DFT results

Within r2SCAN+rVV10 with HSE06 band edges, a Re dopant on a W site in Se$_4$Te$_2$W$_3$ in P$\bar{6}$m2 (1a site at x = 0, y = 0, z = 0, growth conditions giving the lowest defect formation energy) is found to have a formation energy with Fermi level at valence band top (charge +1) of -0.09 eV and a formation energy with Fermi level at valence band top (charge 0) of 0.95 eV. Within r2SCAN+rVV10 with HSE06 band edges, a vacancy on the Sb sublattice in AsCa$_6$PSb$_2$ in P2$_1$/c is found to have a zero phonon line (electron capture at charge +2) of 0.85 eV, a relaxation energy (electron capture at charge +2) of 0.31 eV, a mean phonon energy (electron capture at charge +2) of 20 meV, a lower bound on the Huang Rhys factor (electron capture at charge +2) of 15.8, a classical barrier to nonradiative capture (electron capture at charge +2) of 0.24 eV and an emission peak if radiative (electron capture at charge +2) of 0.54 eV. A (021)-oriented surface of CuLa$_3$ in Cmcm (terminated by La over LaCu) was studied in r2SCAN, where its tensile surface stress averaged over directions equals 0.8 N/m. Within r2SCAN+rVV10, a self-trapped hole (STH) in Al$_2$AsSb in P$\bar{4}$m2 (remark: no self-trapped carrier was found) is found to have a trapping energy of 0.00 eV. Within r2SCAN+rVV10, a substitutionally disordered alloy of Pb$_{0.233}$Sc$_{0.767}$Se in Imm2 (remark: The cell didn't keep the structure that is given, since its atoms moved up to 3.8 Å from their sites and it was strained by 18%, so its values are those of a distorted form) is found to have a volume of 24.5 Å³/atom. Na on Cd's site in Na3Cd2AsO6 in C2/m (in the growth that favours it most) was studied in r2SCAN with HSE06 band edges (remark: further charges may be stable), where its formation energy with Fermi level at valence band top (charge -1) equals 1.55 eV. Within r2SCAN with HSE06 band edges, N on O's site in cubic BaSnO3 in Pm-3m is found to have a zero phonon line (hole capture at charge -1) of 2.30 eV, a relaxation energy (hole capture at charge -1) of 0.86 eV, a mean phonon energy (hole capture at charge -1) of 46 meV, a lower bound on the Huang Rhys factor (hole capture at charge -1) of 18.8, a classical barrier to nonradiative capture (hole capture at charge -1) of 0.60 eV and an emission peak if radiative (hole capture at charge -1) of 1.44 eV. spinel indium zinc sulfide was studied in r2SCAN with HSE06 band edges, where its p type limit above valence band equals 1.30 eV and its n type limit below conduction band equals 0.12 eV. Within r2SCAN, a neutral Te vacancy in BaW2TeO9 in P21 (Te-rich) is found to have a defect formation energy of 5.26 eV. Within r2SCAN+rVV10, BaSr2Zn2Ge2 in R-3m is found to have an exfoliation energy of 53.0 meV/Å², an exfoliation energy of 124 meV/atom, a layer states at Fermi level of 0.27 per eV per atom, a layer band overlap of 0.07 eV and a layer work function of 3.07 eV. Within r2SCAN with HSE06 band edges, Ga on the vanadium site in gallium orthovanadate (GaVO$_4$) in C2/m (remark: further charges may be stable) is found to have an emission width at 300 K (electron capture at charge -1) of 0.63 eV. Within HSE06, a (010)-oriented surface of CdHgSe$_2$ in Cm (terminated by CdHgSe2 over CdHgSe2, from the bulk band edges) is found to have an electron affinity of 5.34 eV. A Mg dopant on a Cu site in Cu$_2$GeS$_4$Sr in P3$_2$21 (optimal growth conditions for forming the defect) was studied in r2SCAN with HSE06 band edges (remark: further charges may be stable), where its formation energy with Fermi level at valence band top (charge +1) equals -0.10 eV and its formation energy with Fermi level at valence band top (charge -1) equals 3.64 eV. Within r2SCAN with HSE06 band edges, N on S's site in Cu2S in P43212 is found to have a transition level above valence band (0/-1) of 0.09 eV and a transition level below conduction band (0/-1) of 1.64 eV. Within r2SCAN, a (10$\bar{1}$4)-oriented surface of ilmenite-type zinc metagermanate in R$\bar{3}$ (terminated by O over 2 O) is found to have a filled surface states above valence top of 0.55 eV, an empty surface states below conduction bottom of 0.12 eV and a tensile surface stress averaged over directions of 2.8 N/m. An Al dopant on a Zn site in stannite CZGSe in I$\bar{4}$2m (optimal growth conditions for forming the defect) was studied in r2SCAN with HSE06 band edges, where its formation energy with Fermi level at valence band top (charge +1) equals 0.02 eV and its formation energy with Fermi level at valence band top (charge 0) equals 0.82 eV. Within RPA+ on HSE06's orbitals, Na migration by the interstitial mechanism in InGaAs2 (ordered zinc-blende, charge +1) (remark: The program warned of gap_may_close) is found to have a migration barrier (within the (0 0 1) plane) of 0.82 eV. C4H4CuN3O3 in Pnma was studied in r2SCAN+rVV10, where its layer thickness between outermost nuclei equals 5.49 Å, its layer spacing in the crystal equals 5.70 Å and its shortest contact between layers equals 2.59 Å. A (110)-oriented surface of CN$_3$Ti$_4$ in Pm$\bar{3}$m (terminated by a half layer of Ti$_2$N$_2$ over Ti$_2$CN) was studied in r2SCAN, where its outer atoms move out from slab middle (Ti) equals -0.22 Å and its outer atoms move out from slab middle (N) equals -0.09 Å. A substitutionally disordered alloy of Cd$_{0.896}$Zn$_{0.104}$S in P6$_3$mc was studied in r2SCAN+rVV10, where its energy of formation equals -0.80 eV/atom. C on O's site next to interstitial Li in alpha-quartz SiO2 in P3221 was studied in PBE0 (remark: the host may rearrange around C_O–Li_i(+3); C_O–Li_i(+3) may not be converged; C_O–Li_i(+1) is lower with its parts further apart), where its transition level above valence band (+3/+1) equals 1.60 eV. Within r2SCAN, the (111) surface of BeP2 in P41212 (ending in BeP2 over 3 P, from the bulk band edges) is found to have an ionization energy of 5.85 eV. A substitutionally disordered alloy of Y$_{1.5}$Ca$_{0.5}$Ru$_2$O$_7$ in Fd$\bar{3}$m was studied in r2SCAN, where its mean nearest neighbour distances (Y–O) equals 2.39 Å and its mean nearest neighbour distances (Ca–O) equals 2.47 Å. Within r2SCAN with HSE06 band edges, Cl on O's site in Sr5CaAl2O8F2 in Fmm2 (site 16e at 0.14 0.15 0.83, in the growth that favours it most) is found to have a formation energy with Fermi level at valence band top (charge +1) of -1.24 eV.